First-principles data

We ran r2SCAN meta-GGA on Cs3Au2Br (Immm) (at 1 GPa) (remark: without LO-TO splitting) and found that its highest phonon wavenumber at q = 0 (without LO–TO splitting) is 93 cm⁻¹.
We ran MACE-MPA-0 (machine-learned potential) on Zr<sub>3</sub>ScC (Pm-3m, #221) (remark: without LO-TO splitting) and found that its highest phonon wavenumber at q = 0 (without LO–TO splitting) is 370 cm⁻¹.
When SnAlAgTe<sub>4</sub> (I-4, #82) is calculated with r2SCAN meta-GGA (remark: without LO-TO splitting), the highest phonon wavenumber at q = 0 (without LO–TO splitting) is 311 cm⁻¹.
When HfLa<sub>2</sub>MgO<sub>6</sub> (R3, #146) is calculated with r2SCAN meta-GGA (remark: doubtful; without LO-TO splitting), the highest phonon wavenumber at q = 0 (without LO–TO splitting) is 718 cm⁻¹.